Computed values

Q: What does r²SCAN+rVV10 with HSE06 band edges give for Si vacancy in GeSiS3 (space group P21/c) (in the growth that favours it most) (remark: further charges may be stable)?
A: The E<sub>f</sub>(q = 0, E<sub>F</sub> = E<sub>VBM</sub>) is 2.51 eV, the E<sub>f</sub>(q = -1, E<sub>F</sub> = E<sub>VBM</sub>) is 3.50 eV, the E<sub>f</sub>(q = -2, E<sub>F</sub> = E<sub>VBM</sub>) is 4.54 eV and the E<sub>f</sub>(q = -4, E<sub>F</sub> = E<sub>VBM</sub>) is 8.59 eV.